Computed values

With r2SCAN with spin-orbit coupling in second variation, we obtain for Mn3CrTe6 (space group P-31c) an orbital magnetic moment of the most magnetic atom (r2SCAN) of 0.033 Bohr magnetons.
Calculations on V2MnBiPo2 (space group P-3m1) with r2SCAN with spin-orbit coupling in second variation yield an orbital magnetic moment of the most magnetic atom (r2SCAN) of 0.073 Bohr magnetons.
With r2SCAN with spin-orbit coupling in second variation, we obtain for CrTe (chromium monotelluride) (space group P4/nmm) an orbital magnetic moment of the most magnetic atom (r2SCAN) of 0.009 Bohr magnetons.
With r2SCAN with spin-orbit coupling in second variation, we obtain for D019 Fe3Sn (space group P63/mmc) an orbital magnetic moment of the most magnetic atom (r2SCAN) of 0.057 Bohr magnetons.
With r2SCAN with spin-orbit coupling in second variation, we obtain for WFe2CoP2 (space group Pmn21) an orbital magnetic moment of the most magnetic atom (r2SCAN) of 0.075 Bohr magnetons.
Calculations on HfFe3 (space group R-3m) with r2SCAN with spin-orbit coupling in second variation yield an orbital magnetic moment of the most magnetic atom (r2SCAN) of 0.035 Bohr magnetons.
Calculations on La3Mn2N6 (space group I4/mmm) with r2SCAN with spin-orbit coupling in second variation yield an orbital magnetic moment of the most magnetic atom (r2SCAN) of -0.010 Bohr magnetons.
Calculations on α-manganese bismuth with r2SCAN with spin-orbit coupling in second variation yield an orbital magnetic moment of the most magnetic atom (r2SCAN) of 0.054 Bohr magnetons.